When neutral antisite W on the Hf sublattice (WHf) in orthorhombic Hf2WIrO8 (space group Cmmm) (24-atom supercell) is calculated with r2SCAN (remark: doubtful), the computed gap between filled and empty levels is 0.000 eV. We ran LDA on an Al dopant on a N site (AlN) in cubic silver tetracyanoborate (space group P-43m) (substitution level 1/16) and found that its net spin moment of the cell is 2 μB and its largest spin moment on one atom is 1.627 μB. We ran r²SCAN+rVV10 on a Co dopant on a Rh site (CoRh) (6-fold site) in cubic Yb4Rh7Sb6 (space group Im-3m) (substitution level 1/14) and found that its density of states within about 0.4 eV of the Fermi level is 3.116 states/eV per atom, its spin polarisation near the Fermi level is 10.29 % and its largest spin moment on one atom is 1.647 μB. When a freestanding sheet of Ti2CF2 MXene (1-layer) is calculated with r²SCAN+D3(BJ), the mean distance to the nearest neighbour is 2.109 Å, the height between the outermost atoms is 4.748 Å and the lattice constant a is 3.029 Å. We ran HSE06 on a (0001) slab of hexagonal Mg2PtSn (space group P63/mmc) (d_slab = 4.2 Å) and found that its computed band gap is 0.00 eV. When a S dopant on an O site (SO) in tetragonal Cs3IrO4 (space group I4/mmm) (substitution level 1/16) is calculated with HISS, the computed widest gap near the Fermi level is 1.994 eV, the computed gap between filled and empty levels is 1.994 eV, the net spin moment of the cell is 8 μB and the largest spin moment on one atom is 0.858 μB. We ran MS-B86bl on a neutral S vacancy defect (VS) in tetragonal ScPd5S (space group P4/mmm) (28-atom supercell) and found that its density of states within about 0.4 eV of the Fermi level is 0.368 states/eV per atom. We ran MACE-MPA-0 (machine-learned potential) on a (010) slab of orthorhombic strontium orthogermanate (space group Fddd) (d_slab = 5.2 Å) and found that its surface energy is 0.59 J/m².